First-principles data

At the DFT (PBEsol) level, the Y adatom on Al/Y-terminated D019 Al3Y(10-10) (ideal cut, lowest-energy termination) (remark: not checked against measurements) shows an effective formation energy at 300 °C relative to the stoichiometric bulk crystal of 1.41 eV.
According to DFT (PBEsol), a native Ni interstitial in nickel silicide (NiSi) (space group Pnma, No. 62) (remark: not checked against measurements) has an effective E_f of the defect in stoichiometric material at 300 °C of 1.31 eV.
According to r2SCAN meta-GGA, the Al adatom on Al/Ni-terminated CsCl-type NiAl(211) (ideal cut) (remark: not checked against measurements) has an effective formation energy at 300 °C relative to the stoichiometric bulk crystal of 0.25 eV.
According to DFT (PBEsol), the Al adatom on Al-terminated L10 TiAl(001) (ideal cut, lowest-energy termination) (remark: not checked against measurements) has an effective formation energy at 300 °C relative to the stoichiometric bulk crystal of 0.66 eV.
According to RPBE, a native Al interstitial in Os-Al compound Os2Al3 (space group I4/mmm, No. 139) (remark: not checked against measurements; uses lower magnetic states in which it wasn't relaxed) has an effective E_f of the defect in stoichiometric material at 300 °C of 4.80 eV.
At the DFT (PBEsol) level, a missing Ni atom in nickel silicide (NiSi2) (space group Fm-3m, No. 225) (remark: the same calculation in r2SCAN missed its lab check on diffusion in compounds; which defect holds an off-stoichiometry is unsure) shows an effective E_f of the defect in stoichiometric material at 300 °C of 0.86 eV.
At the DFT (PBEsol) level, a missing Al atom in Al-Sc compound Al3Sc (space group Pm-3m, No. 221) (remark: the same calculation in r2SCAN missed its lab check on diffusion in compounds) shows an effective E_f of the defect in stoichiometric material at 300 °C of 1.29 eV.
According to RPBE, the Ti vacancy on Si-terminated FeB-type TiSi(100) (ideal cut, lowest-energy termination) (remark: not checked against measurements; its lowest form is Si vacancy plus Ti vacancy plus Si adatom; a lower form of the defect may exist; uses lower magnetic states in which it wasn't relaxed; this ideal face wouldn't be stable in equilibrium) has an effective formation energy at 300 °C relative to the stoichiometric bulk crystal of 0.91 eV.
According to RPBE, a missing Ti atom in titanium silicide (TiSi2) (space group Fddd, No. 70) (with a the shortest axis and c the longest) (remark: the same calculation in r2SCAN missed its lab check on diffusion in compounds) has an effective E_f of the defect in stoichiometric material at 300 °C of 2.31 eV.
At the DFT (PBEsol) level, a missing Si atom in molybdenum silicide (Mo3Si) (space group Pm-3n, No. 223) (remark: the same calculation in r2SCAN missed its lab check on diffusion in compounds) shows an effective E_f of the defect in stoichiometric material at 300 °C of 3.02 eV.
At the RPBE level, interstitial Si in Ni2Si (space group Pnma) (remark: not checked against measurements; its lowest form is Si on Ni's site plus Ni interstitial) shows an effective E_f of the defect in stoichiometric material at 300 °C of 3.83 eV and an Eb for Si on Ni's site and Ni interstitial (positive if bound) of 1.41 eV.
At the RPBE level, a missing Al atom in Al-Ti compound Al2Ti (space group Cmmm, No. 65) (with the a axis shorter than b) (remark: the same calculation in r2SCAN missed its lab check on diffusion in compounds) shows an effective E_f of the defect in stoichiometric material at 300 °C of 1.58 eV.